First-principles data

r²SCAN+rVV10 run on anatase TiO2 with 2 Y for Ti and 2 Cl for O in 8 formula units, lowest arrangement found, stress-free, space group P-1 (remark: not checked against measurements; functionals give different forms of the anatase cell) finished: mean bond length of Y = 2.270 Å, effective coordination number of Y = 5.1, mean bond length of Ti = 1.919 Å, effective coordination number of Ti = 5.1
r²SCAN+rVV10 run on perovskite SrTiO3 with 1 Y and 1 Ta both substituting for Ti per 8 formula units, most stable arrangement identified, P1 cell fully relaxed at 0 GPa (remark: not checked against measurements) finished: mean bond length of Y = 2.176 Å, shortest bond of Y = 2.161 Å, effective coordination number of Y = 6, largest displacement of Y from its ideal site = 0.05 Å, largest displacement of O from its ideal site = 0.51 Å